DFT results

crystal & space group & system & theory & remark & isotropic ²⁹Si hyperfine coupling a [MHz] & axial ²⁹Si hyperfine coupling b (A∥ = a + 2b) [MHz] \\
\hline
4H-silicon carbide & P63mc & interstitial Ir atom, 4H polytype, charge 0, spin 1/2, about C1 symmetry, nucleus: Si with 4 C at 1.80 to 1.89 Å, 5.38 Å from the atom with the most spin & PBEsol on HSE06 geometries & the isotropic part lacks core polarization & -14.3 & -1.46 \\
diamond cubic silicon & Fd-3m & complex formed by a substitutional Zn atom and an interstitial Cr atom, charge 0, spin 2, about Cs symmetry, nucleus: Si with 4 Si at 2.33 to 2.36 Å, 4.88 Å from the atom with the most spin & DD-PBE0 on HSE06 geometries & the isotropic part lacks core polarization & -10.6 & -0.90 \\
alpha-quartz SiO2 & P3221 & Al on Si's site next to Hf on Si's site, charge 0, spin 1/2, about C1 symmetry, nucleus: Si with 4 O at 1.60 to 1.62 Å, 5.46 Å from the atom with the most spin & r2SCAN on HSE06 geometries & HSE06, which gave the structure, may spread the hole too far; the isotropic part lacks core polarization & 1.28 & -0.28 \\
beta-silicon nitride & - & complex formed by Ge replacing Si and Mg replacing Si, charge -1, spin 1/2, about Cs symmetry, nucleus: Si with 4 N at 1.65 to 1.77 Å, 3.48 Å from the atom with the most spin, mean of 2 alike & PBEsol on HSE06 geometries & the isotropic part lacks core polarization & 3.73 & -0.39 \\